First-principles data

Crystal	Space group	Case	Theory	Remark	Result
Sr2CuO4	I4/mmm	-	r2SCAN+rVV10	-	density of states within about 0.2 eV of the Fermi level 0.300 states/eV per atom
TiWAlC	P-3m1	-	DFT-HSE06	-	density of states within about 0.2 eV of the Fermi level 0.235 states/eV per atom; shear modulus (Hill average) 136.5 GPa; Young's modulus (Hill average) 327.2 GPa; elastic constant C11 339.3 GPa; elastic constant C12 64.16 GPa; elastic constant C13 121.9 GPa
Mg3Hf4Zr2	P-1	-	DFT-PBEsol	-	volume 22.2 Å³/atom
TiNbSb	I4mm	-	DFT-PBEsol	-	lowest optical phonon at the zone centre (negative if imaginary) 173.3 cm⁻¹; resistivity from phonons at 300 K (in the basal plane) 28.33 μΩ cm; resistivity from phonons at 300 K (along c) 21.40 μΩ cm; electron-phonon coupling constant λ 0.334; electrons' mean free path at 300 K 6.311 nm
PbGeSi6	R3m	-	DFT-r2SCAN	-	formation energy 0.16 eV/atom
Ba2MgIn3	Cm	at p = 0.5 GPa	rev-vdW-DF2	-	density of states within about 0.2 eV of the Fermi level 0.526 states/eV per atom
Rh4Co	I4/m	-	DFT-PBEsol	without LO-TO splitting	highest zone-center phonon frequency 237 cm-1
TaW2NbP4	P-6m2	-	PET-OMat-S (machine-learned potential)	-	volume 15.3 Å³/atom
Cd2Ge2AsP3	C2	-	DFT-r2SCAN	-	mean electron effective mass 0.08 m_e
Mg2Sn2Se3Te	Cm	-1% (100) biaxial strain	CAM-B3LYP	-	calculated smallest direct gap 3.101 eV
La2AlGa	Amm2	at the lattice parameters of La2AlSi	DFT-r2SCAN	-	density of states within about 0.2 eV of the Fermi level 0.766 states/eV per atom; mean Fermi velocity 2.409 10⁵ m/s
Bi2Te2O7	C2/m	uniaxially strained by +2% along [100]	DFT-HSE06	-	calculated smallest direct gap 4.234 eV